Calculated properties

the reaction C3H6(g) + e⁻ → CH3CHCH⁺(g, rearranged) + H⁻(g) + e⁻ (parent molecule: propene) was studied in ωB97M-V//ωB97X-D3(BJ) (remark: not checked against measurements), where its 0 K thermochemical limit for the reaction equals 11.14 eV. Within B2GP-PLYP-D3(BJ)//ωB97X-D3(BJ), the gas-phase DI process e⁻ + ZrF(OH) → 2e⁻ + ZrF⁺ + OH (remark: not checked against measurements; a ground state's spin is unsure) is found to have a 0 K thermochemical limit for the reaction of 12.24 eV. Within B2GP-PLYP-D3(BJ)//ωB97X-D3(BJ), dissociative electron attachment to gas-phase SeO2(OH) forming OH⁻ and SeO2 (remark: not checked against measurements) is found to have a 0 K thermochemical limit for the reaction of -0.90 eV. the gas-phase dissociative ionization e⁻ + MeOH → OCH3⁺ (rearranged) + H + 2 e⁻ (parent molecule: methanol) was studied in r2SCAN-D4//ωB97X-D3(BJ), where its 0 K thermochemical limit for the reaction equals 11.59 eV. the dissociative (e,2e) reaction of gas-phase CdF2 leading to neutral CdF and the F⁺ ion was studied in PBE0-D3(BJ)//ωB97X-D3(BJ) (remark: not checked against measurements), where its 0 K thermochemical limit for the reaction equals 21.72 eV. the gas-phase dissociative ionization e⁻ + SnF4(AsH3) → SnF3(AsH3)⁺ + F + 2 e⁻ was studied in ωB97M-V//ωB97X-D3(BJ) (remark: not checked against measurements), where its 0 K thermochemical limit for the reaction equals 12.37 eV. Br-atom loss on electron ionization of gaseous RhBr(CO) (products: Rh(CO)⁺ + Br + 2 e⁻) was studied in r2SCAN-D4//ωB97X-D3(BJ) (remark: not checked against measurements), where its 0 K thermochemical limit for the reaction equals 10.97 eV. Within r2SCAN-D4//ωB97X-D3(BJ), the gas-phase reaction e + AlO(OH) → OH⁺ + AlO + 2e (remark: not checked against measurements) is found to have a 0 K thermochemical limit for the reaction of 17.61 eV. the gas-phase DEA reaction SeF2 + e⁻ → SeF + F⁻ was studied in B2GP-PLYP-D3(BJ)//ωB97X-D3(BJ) (remark: not checked against measurements), where its 0 K thermochemical limit for the reaction equals 0.12 eV. the gas-phase DEA pathway of SiH2(NiPr2) with SiH2⁻ as the ionic fragment and NiPr2 as the neutral fragment was studied in PBE0-D3(BJ)//ωB97X-D3(BJ) (remark: not checked against measurements), where its 0 K thermochemical limit for the reaction equals 1.77 eV. Within CCSD(T)//ωB97X-D3(BJ), the gas-phase dissociative electron attachment e⁻ + SiMe2(OH)2 → SiMe(OH)2 + CH3⁻ (remark: not checked against measurements) is found to have a 0 K thermochemical limit for the reaction of 4.01 eV. Within PBE0-D3(BJ)//ωB97X-D3(BJ), the gas-phase dissociative ionization e⁻ + TaHCl4 → TaCl4 + H⁺ + 2 e⁻ (remark: not checked against measurements) is found to have a 0 K thermochemical limit for the reaction of 16.03 eV. dissociative electron attachment to gas-phase SnCl2I2 yielding SnCl2I⁻ + I was studied in B2GP-PLYP-D3(BJ)//ωB97X-D3(BJ) (remark: not checked against measurements), where its 0 K thermochemical limit for the reaction equals -1.64 eV. the gas-phase DEA reaction GaBrI + e⁻ → GaBr + I⁻ was studied in r2SCAN-D4//ωB97X-D3(BJ) (remark: not checked against measurements), where its 0 K thermochemical limit for the reaction equals -1.83 eV. the dissociative (e, 2e) ionization of an isolated (CF3CO)2O molecule into free CF3 and the loosely bound complex CF3C(O)OCO⁺ (parent molecule: trifluoroacetic anhydride) was studied in r2SCAN-D4//ωB97X-D3(BJ), where its 0 K thermochemical limit for the reaction equals 11.01 eV. Within CCSD(T)//ωB97X-D3(BJ), the gas-phase DEA reaction AlHFCl + e⁻ → AlHF + Cl⁻ (remark: not checked against measurements) is found to have a 0 K thermochemical limit for the reaction of 1.58 eV.